Calculated properties

## reaction Cu(hfac)* → Cu* + hfac* on Al/Cu-terminated η2-CuAl(001) (axes b < c < a), hfac: hexafluoroacetylacetonate
rev-vdW-DF2 results
breaking Cu-O bond distance at the TS: 3.54 Å
TS imaginary mode frequency with a frozen slab (absolute value): 47 cm⁻¹
net Bader charge of the adsorbate at the transition state: -2.72 e
ZPVE correction to the forward barrier height: -0.02 eV